With HSE06-D3(BJ)//r2SCAN+rVV10, we obtain for the reaction O-H* + AlCl3 → O-AlCl2* + HCl (first ligand exchange) on OH/H-terminated Si(100)-(2×1) (one of each per dimer, all OH on the same side of the dimer row) (lateral cell size 1.18 nm²) (remark: its k-points omit Γ, so the gap may be too wide) a lowest unoccupied level of the slab (after the step, with any gaseous product gone, relative to vacuum) of -4.17 eV.